Computed values

| Formula | Symmetry | Case | Theory | Binding energy of one added Rh atom [eV] | Volume that one added Rh atom takes up [Å³] | Change of the cell's net moment with one Rh atom added [μB] |
|---|---|---|---|---|---|---|
| Ba₂SrB₁₈ | P4/mmm | point defect Rhᵢ | r²SCAN | -3.44 | 9.8 | 0.00 |